First-principles data

| formula | space group | case | functional | remark | result |
|---|---|---|---|---|---|
| zinc-blende InP | F-43m | N on P's site next to P on In's site, charge +1, spin 1/2, about C3v symmetry, nucleus: P with 1 P at 2.26 Å and 3 In at 2.61 to 2.65 Å, 4.57 Å from the atom with the most spin, mean of 3 alike | PBEsol on HSE06 geometries | this charge is never the stable one; the isotropic part lacks core polarization; in a test radical the isotropic part was over 25% off the all-electron value | isotropic ³¹P hyperfine coupling constant 10.6 MHz; axial hyperfine parameter b of phosphorus-31 (with A∥ = a + 2b) 7.73 MHz |
| MgO | Fm-3m | Ga on Mg's site next to interstitial H, charge -1, spin 1/2, about C3v symmetry, nucleus: O with 5 Mg at 1.94 to 2.24 Å and 1 H at 2.08 Å, 2.29 Å from the atom with the most spin, mean of 3 alike | DFT-HSE06 | this charge is never the stable one | p contribution to the site's PAW-sphere spin magnetisation 0.021 electrons |
| hexagonal La$_{2}$O$_{3}$ | - | N–Al defect pair ($\mathrm{N_{O}}$–$\mathrm{Al_{La}}$), charge 0, spin 1/2, on the O site with 6 La at a mean 2.73 Å, about Cs symmetry, nucleus: La with 6 O at 2.36 to 2.85 Å and 1 N at 2.75 Å, 2.75 Å from the atom with the most spin, mean of 2 alike | DFT-HSE06 | this charge is never the stable one; the isotropic part lacks core polarization | ¹³⁹La A-tensor principal component (smallest in magnitude) -13.2 MHz; intermediate-magnitude principal value of the ¹³⁹La hyperfine tensor -15.9 MHz; ¹³⁹La A-tensor principal component (largest in magnitude) -19.2 MHz |
| gaseous FNO | - | name: nitrosyl fluoride | G0W0@ωB97X-D3(BJ)//ωB97X-D3(BJ) | not checked against measurements | binding energy of occupied level 5, counted from the highest, with levels of like energy grouped 20.1 eV; binding energy of occupied level 6, counted from the highest, with levels of like energy grouped 23.7 eV; binding energy of occupied level 7, counted from the highest, with levels of like energy grouped 36.7 eV; binding energy of occupied level 8, counted from the highest, with levels of like energy grouped 40.1 eV |
| 1L CuInP$_{2}$Se$_{6}$ (CuInP$_{2}$S$_{6}$ prototype) | - | at -1% biaxial strain, in a form with the mobile ion in the middle plane, moved towards the other metal, on the polar form's lattice | r2SCAN+rVV10 | not checked against measurements | energy difference from the polar phase 74.11 meV per 10-atom cell |
| single Rh atom adsorbed at an A-type, square-microfaceted step of Ag(111) | - | - | transition-state theory on RPBE with r2SCAN+rVV10's prefactor | the same calculation in r2SCAN+rVV10 missed its lab check on barriers; the adatom is metastable, as it's lower once it enters or rearranges the surface; the prefactor is assumed, and may be tenfold off | step-edge exchange rate per path for adatom descent at 25 °C 5.9e+10 s⁻¹ |
| Al$_{3}$Ru$_{2}$ | I4/mmm, tetragonal | $\mathrm{S_{i}}$ migration, fast-diffusion direction, parallel to the (001) plane | RPBE + harmonic transition-state theory on rescaled r2SCAN geometries and vibrations | not checked against measurements; most of the impurity would be trapped at vacancies, so a measured diffusivity would be lower | log10 diffusivity (m²/s, T = 100 °C) -35.3; log10 diffusivity (m²/s, T = 400 °C) -22.4; log10 diffusivity (m²/s, T = 800 °C) -16.4; diffusion activation energy Q (from the slope of the Arrhenius plot at 400 °C) 2.14 eV; log10 of the diffusion pre-exponential factor D$_{0}$ (m²/s) at 400 °C -6.4 |
| N$_{2}$H$_{4}$* → 2 NH$_{2}$* step on Mo(110) bearing an adlayer of 1.1 C$_{6}$H$_{6}$/nm² | - | lateral cell area: 1.75 nm² | harmonic transition-state theory on optB88-vdW//rev-vdW-DF2 | the same calculation in rev-vdW-DF2 missed its lab check on clean surfaces' barriers | log10 k$_{fwd}$ (s⁻¹) at 200 °C 10.3; log10 k$_{fwd}$ (s⁻¹) at 300 °C 10.8; log10 k$_{fwd}$ (s⁻¹) at 400 °C 11.2; log10 of the reverse rate constant in s⁻¹ at 300 °C, per site at unit coverages -14.5 |
| beta-Si$_{3}$N$_{4}$ | P6$_{3}$/m, hexagonal | Si-site Rh, charge +1, defect conc. 1E20 cm-3, w/o free-carrier scattering | r2SCAN + T-matrix and Boltzmann transport | this method missed its lab check on dopants that give free carriers; the defect's scattering is probably a little low; this method makes the pure crystal's conductivity far too high | ⟨τ$_{ph}$-def⁻¹⟩ at 2 THz (IFC perturbation only) 1.5 ns⁻¹; ⟨τ$_{ph}$-def⁻¹⟩ at 3 THz (IFC perturbation only) 19 ns⁻¹; ⟨τ$_{ph}$-def⁻¹⟩ at 4 THz (IFC perturbation only) 52 ns⁻¹; ⟨τ$_{ph}$-def⁻¹⟩ at 6 THz (IFC perturbation only) 180 ns⁻¹; ⟨τ$_{ph}$-def⁻¹⟩ at 8 THz (IFC perturbation only) 160 ns⁻¹; ⟨τ$_{ph}$-def⁻¹⟩ at 12 THz (IFC perturbation only) 120 ns⁻¹ |
| Hf$_{0.5}$Zr$_{0.5}$O$_{2}$ (polar orthorhombic Pca2₁) doped with Sr on 3.12% of the cation sublattice and charge-balanced by vacancies on 1.56% of O sites | - | epitaxially strained to the (001) plane of the polar phase at +3% biaxial strain, in its own lowest-energy orientation, single Zr$_{16}$Hf$_{15}$SrO$_{63}$ SQS | DFT-r2SCAN | not checked against measurements | short lattice constant of the pseudocubic cell 4.986 Å; second-longest pseudocubic lattice parameter 5.209 Å; largest pseudocubic lattice parameter 5.436 Å |
| zincite (ZnO) | - | Zn-site Re, charge +2, spin 3/2, about Cs symmetry, nucleus: Zn with 4 O at 1.94 to 1.99 Å, 3.55 Å from the atom with the most spin, mean of 2 alike | DD-PBE0 on HSE06 geometries | - | ⁶⁷Zn quadrupolar coupling constant C$_{Q}$ 13.6 MHz; N↑ − N↓ in the atom's Voronoi cell 0.015 electrons |
| ordered ZnSe$_{0.25}$S$_{0.75}$ | P-43m, cubic | Zn-site Mo, atomically ordered alloy | r2SCAN with HSE06 band edges | such peaks were too low in GaN | emission maximum assuming radiative electron capture by a center of charge +2 1.43 eV |
| V_Si + 2 H near the Si$_{2}$N$_{2}$O/Si(001) interface | - | Si side of interface 1, d = 3.5 Å | HISS | one site in one model; one charge is only metastable; an unsure charge correction; a broken-symmetry spin state; the same calculation in HSE06 missed its lab check | ε(+2/+1) − E$_{VBM}$, Si -0.02 eV |
| reaction Ti(C6H6)2* → Ti(cyclo[CCHCHCHCHCH])(C6H6)* + H* on Si-terminated C54-TiSi2(111) precovered with 8.8 Cl per nm² | - | lateral cell area: 1.82 nm² | rev-vdW-DF2 | this method missed its lab check on clean surfaces' barriers; the layer has a lower arrangement that the search missed; the barrier may be far too high, as the path may not begin at the reactant's lowest pose; the surface itself rearranges; the layer rearranges into a higher form than its reference, and a lower one may exist; may include a further rebuilding of the surface; only an estimate, as no saddle converged; it binds differently on the clean surface | change in apparent activation energy relative to the clean surface, both measured from the gas phase 0.16 eV |
| H-adatom-decorated Mn_Mo in isolated 1L 2H-MoSe$_{2}$ | - | - | DFT-HSE06 | the same atoms are lower as another defect; such sites, shapes and spins missed their lab check | perpendicular height of the H atom above the sheet's outermost atomic plane for q = -2 1.18 Å; Bader partial charge on the H atom, cell charge -2 -0.10 e |
| zinc-blende GaAs | - | vacancy–Be defect pair ($\mathrm{V_{Ga}}$–$\mathrm{Be_{Ga}}$), total magnetic moment 0 μB for q = 0 and 1 μB for q = -1, metastable configuration at q = -1 | DFT-r2SCAN | the same atoms are lower as another defect; the spin is unsure; may be a broken-symmetry spin state; from an extrapolated curve; such values missed their lab check | E$_{rel}$ (q = 0, from the q = -1 geometry) 0.13 eV; S (q = 0, from the q = -1 geometry) 14 |
| the gas-phase dissociative electron attachment e⁻ + NbF4(NHMe) → NbF3(NHMe) + F⁻ | - | - | CCSD(T)//ωB97X-D3(BJ) | not checked against measurements | 0 K thermochemical threshold energy 2.11 eV |
| HfSiO4 | I41/amd | Si on Hf's site next to Ti on Hf's site, charge -1, spin 1/2, about Cs symmetry, nucleus: O with 1 Si at 1.63 Å, 1 Ti at 2.11 Å and 1 Hf at 2.23 Å, 2.11 Å from the atom with the most spin, mean of 2 alike | r2SCAN on HSE06 geometries | - | nuclear quadrupole coupling constant of ¹⁷O -3.03 MHz; N↑ − N↓ in the atom's Voronoi cell -0.002 electrons |
| Mo3Si | Pm-3n | interstitial Br, under 1 bar each of HBr and H2, if no compound forms | r2SCAN+rVV10 on rescaled r2SCAN geometries | not checked against measurements; the small cell strains the interstitial, raising its energy | log₁₀ solubility of Br (Br/host atomic ratio) at 100 °C -147.7; log₁₀ solubility of Br (Br/host atomic ratio) at 400 °C -84.3; log₁₀ solubility of Br (Br/host atomic ratio) at 800 °C -54.8 |
| quartz (SiO$_{2}$) | P3$_{2}$21, trigonal | vacancy–vacancy defect pair ($\mathrm{V_{O}}$–$\mathrm{V_{O}}$), total magnetic moment 1 μB for q = +1 and 0 μB for q = 0, metastable configuration at q = 0 | DFT-r2SCAN | one charge is never the lowest (negative U); such values missed their lab check | full width at half maximum of the emission band at 0 K for electron capture at charge +1 0.62 eV; 0 K emission peak width (FWHM) for capture of a VBM hole by the 0 charge state 0.65 eV |
| a-SiC:H (42 at.% H, Si$_{40}$C$_{44}$H$_{60}$) | - | reaction Si-CH3 + HBr → Si-Br + CH4 of one molecule with one Si-CH3 bond, one representative bond (d = 1.89 Å), attacked Si with 4 C neighbours, leaving C with 3 H and 1 Si neighbours at 111°, 111°, 112° to the bond, no molecule present | r2SCAN+rVV10 | the glass is a bond-switching model | Bader charge on the attacked Si atom 2.72 e; net atomic charge of the leaving C from Bader analysis -0.70 e |
| the gas-phase protolysis Ni(CH2CHCH2)2 + CH3CH2OH → Ni(CH2CHCH2)(CH3CH2O) + CH3CHCH2 | - | - | r2SCAN-D4//ωB97X-D3(BJ) | the same calculation in ωB97M-V missed its lab check on transition metals' reaction enthalpies | H(products) − H(reactants) at 298 K 59.7 kJ mol⁻¹ |
| gaseous Mo(C2H4)(CO)3 | - | name: tricarbonyl(ethylene)molybdenum | binary-encounter-Bethe (BEB) theory on G0W0 levels//ωB97X-D3(BJ) | not checked against measurements | Maxwellian electron-impact ionization rate coefficient at T$_{e}$ = 2 eV 1.2e-15 m³/s; Maxwellian electron-impact ionization rate coefficient at T$_{e}$ = 3 eV 6.8e-15 m³/s; Maxwellian electron-impact ionization rate coefficient at T$_{e}$ = 5 eV 3.5e-14 m³/s; Maxwellian electron-impact ionization rate coefficient at T$_{e}$ = 10 eV 1.6e-13 m³/s |
| CH$_{2}$C(ads) → CH$_{2}$(ads) + C(ads) on mixed-terminated (Al/Co) CoAl(110) | - | - | harmonic transition-state theory on optB88-vdW//rev-vdW-DF2 | the same calculation in rev-vdW-DF2 missed its lab check on barriers | log10 of the reverse rate constant in s⁻¹ at 300 °C, per site at unit coverages 0.6 |